First-principles data

## Ce2Ni4Al3 [Cmce], (010) surface, no spin
r2SCAN results
vacuum work function: 4.08 eV